Simulation summary

[r2SCAN] Ba2 Sn7 (#166): resistivity–mean free path product along the worst axis = 29.0 ×10⁻¹⁶ Ω m²
[r2SCAN] Au8 In3 La3 (#71): resistivity–mean free path product along the worst axis = 26.6 ×10⁻¹⁶ Ω m²
[r2SCAN] Co5 Ni5 Y2 (#47): resistivity–mean free path product along the worst axis = 22.1 ×10⁻¹⁶ Ω m², spin polarization of the current = 56 %
[r2SCAN] B2 Ni3 Sc1 (#74): resistivity–mean free path product along the worst axis = 18.9 ×10⁻¹⁶ Ω m²
[r2SCAN] Mg4Au5Sb (P4/mmm): resistivity–mean free path product along the worst axis = 20.5 ×10⁻¹⁶ Ω m²
[r2SCAN+rVV10] SrLa2MgN (P4/mmm): resistivity–mean free path product along the worst axis = 23.3 ×10⁻¹⁶ Ω m²
[r2SCAN] Dy1 P2 Ru2 (#139): resistivity–mean free path product along the worst axis = 19.7 ×10⁻¹⁶ Ω m²
[r2SCAN] Al3 Nb1 Pt12 (#123): resistivity–mean free path product along the worst axis = 28.4 ×10⁻¹⁶ Ω m²
[r2SCAN] B2 Ru5 Sc2 Si1 (#127): resistivity–mean free path product along the worst axis = 18.1 ×10⁻¹⁶ Ω m²
[r2SCAN+rVV10] Ca1 Co1 Si1 (#129): resistivity–mean free path product along the worst axis = 17.8 ×10⁻¹⁶ Ω m²
[r2SCAN] Pd3Sn2Sb (Cmcm): resistivity–mean free path product along the worst axis = 15.4 ×10⁻¹⁶ Ω m²
[r2SCAN] Co1 Ga4 Rh1 Y2 (#38): resistivity–mean free path product along the worst axis = 25.9 ×10⁻¹⁶ Ω m²
[r2SCAN] C3 Mo1 W1 Y2 (#8): resistivity–mean free path product along the worst axis = 37.7 ×10⁻¹⁶ Ω m²
[r2SCAN] NiCuSb2 (P-3m1): resistivity–mean free path product along the worst axis = 15.8 ×10⁻¹⁶ Ω m²
[r2SCAN] B4 Mg1 Sc1 (#191): resistivity–mean free path product along the worst axis = 28.8 ×10⁻¹⁶ Ω m²
[r2SCAN] Ga2 In5 Sn4 (#10): resistivity–mean free path product along the worst axis = 15.2 ×10⁻¹⁶ Ω m²